Computed values

crystal	space group	case	method	result
TiGeSi	C2/c	neutral Ge-on-Ti antisite, 36-atom cell	PBE	density of states within about 0.4 eV of the Fermi level 0.424 states/eV per atom
ordered In0.5Al0.5Sb	No. 115	-	r2SCAN	calculated band gap 0.93 eV